Formula & Space group & System & Theory & Remark & ¹¹⁵In isotropic hyperfine constant [MHz] & ¹¹⁵In dipolar hyperfine coupling T (A∥ = A_iso + 2T) [MHz] \\
\hline
bixbyite In2O3 & Ia-3 & Ti on In's site next to interstitial O, charge +2, spin 1/2, on the In site with 6 O at a mean 2.19 Å, about C1 symmetry, nucleus: In with 6 O at 2.10 to 2.31 Å, 4.52 Å from the atom with the most spin & r2SCAN on HSE06 geometries & the isotropic part lacks core polarization & -14.5 & -0.12 \\